1. MgZn3O4 (space group Amm2), neutral Mg vacancy, 32-atom cell: PBE mean outward shift of the defect site's first shell of neighbours 0.261 Å, largest shift of a host atom 0.355 Å
2. Ga3AlN4 (space group P3m1), neutral Al-on-Ga antisite (site 3 of 3), 32-atom cell: LDA mean outward shift of the defect site's first shell of neighbours -0.039 Å, largest shift of a host atom 0.048 Å
3. GaInAsSb (space group R3m, No. 160), neutral missing Ga atom, 28-atom cell: PBE mean outward shift of the defect site's first shell of neighbours -0.347 Å, largest shift of a host atom 0.356 Å
4. SnSi3CGe3 (space group P1), neutral C-on-Ge antisite (site 2 of 3), 32-atom cell: PBE mean outward shift of the defect site's first shell of neighbours -0.351 Å, largest shift of a host atom 0.399 Å
5. Ga3InSb4 (space group P-4m2, No. 115), neutral Sb antisite on the Ga site (site 1 of 2), 32-atom cell: r2SCAN mean outward shift of the defect site's first shell of neighbours 0.251 Å, largest shift of a host atom 0.279 Å
6. RhCoAl2 (space group P4/mmm), neutral Rh vacancy, 32-atom cell: PBE (remark: doubtful: the result may have an error that comes from the set-up or the analysis) mean outward shift of the defect site's first shell of neighbours -0.036 Å
7. Ga2NP (space group P3m1, No. 156), neutral missing Ga atom (site 4 of 6), 36-atom cell: PBE (remark: doubtful: the result may have an error that comes from the set-up or the analysis) mean outward shift of the defect site's first shell of neighbours 0.108 Å
8. In3GaO6 (space group R3), neutral In vacancy (site 2 of 3), 40-atom cell: PBE mean outward shift of the defect site's first shell of neighbours 0.175 Å, largest shift of a host atom 0.285 Å